DFT results

trigonal BiGeSbO6 [P-31c], 300 K
functional: r²SCAN
median free path (heat carriers): 20 nm
median speed (heat carriers): 2.4 km/s
median lifetime (heat carriers): 10 ps

orthorhombic Li3AlSiO5 [Pna21], 600 K
functional: r²SCAN
median free path (heat carriers): 29 nm
median speed (heat carriers): 4.4 km/s
median lifetime (heat carriers): 6.0 ps

tetragonal Ga2Se3 [I41md], 600 K
functional: r²SCAN+rVV10
median free path (heat carriers): 40 nm
median speed (heat carriers): 1.8 km/s
median lifetime (heat carriers): 19 ps

HgCd2Te2Se [Cmc21], at 300 K
functional: r²SCAN+rVV10
median free path (heat carriers): 25 nm
median speed (heat carriers): 1.3 km/s
median lifetime (heat carriers): 18 ps

rhombohedral GaAl7O12 [R-3], 300 K
functional: r²SCAN
median free path (heat carriers): 98 nm
median speed (heat carriers): 5.9 km/s
median lifetime (heat carriers): 15 ps

orthorhombic SbSeI [Pnma], 600 K
functional: r²SCAN+rVV10
median free path (heat carriers): 6.0 nm
median speed (heat carriers): 1.4 km/s
median lifetime (heat carriers): 4.3 ps

type-II clathrate Si [Fd-3m], at 600 K
functional: r²SCAN
median free path (heat carriers): 260 nm
median speed (heat carriers): 4.7 km/s
median lifetime (heat carriers): 58 ps

rhombohedral BaSn(BO3)2 [R-3], 600 K
functional: r²SCAN
median free path (heat carriers): 10 nm
median speed (heat carriers): 2.6 km/s
median lifetime (heat carriers): 3.8 ps

tetragonal Al2SiS [I-42d], 600 K
functional: r²SCAN
median free path (heat carriers): 46 nm
median speed (heat carriers): 3.7 km/s
median lifetime (heat carriers): 11 ps

cubic ZrIrBi [F-43m], 300 K
functional: r²SCAN
median free path (heat carriers): 72 nm
median speed (heat carriers): 2.2 km/s
median lifetime (heat carriers): 28 ps

3R-MoTe2 [R3m], at 300 K
functional: r²SCAN+rVV10
median free path (heat carriers): 94 nm
median speed (heat carriers): 2.3 km/s
median lifetime (heat carriers): 35 ps

trigonal SrMg5Bi4 [P-3m1], 300 K
functional: r²SCAN+rVV10
median free path (heat carriers): 11 nm
median speed (heat carriers): 1.5 km/s
median lifetime (heat carriers): 8.4 ps

YCuS2 [P3m1], at 300 K
functional: r²SCAN
median free path (heat carriers): 45 nm
median speed (heat carriers): 2.6 km/s
median lifetime (heat carriers): 15 ps

SmOBr [P4/nmm], at 300 K
functional: r²SCAN+rVV10
median free path (heat carriers): 20 nm
median speed (heat carriers): 2.5 km/s
median lifetime (heat carriers): 7.6 ps

NdFeO3 perovskite, 300 K
functional: r²SCAN+U
median free path (heat carriers): 55 nm
median speed (heat carriers): 3.1 km/s
median lifetime (heat carriers): 17 ps

rhombohedral Sr2NBr [R-3m], 600 K
functional: r²SCAN
median free path (heat carriers): 6.2 nm
median speed (heat carriers): 2.2 km/s
median lifetime (heat carriers): 2.8 ps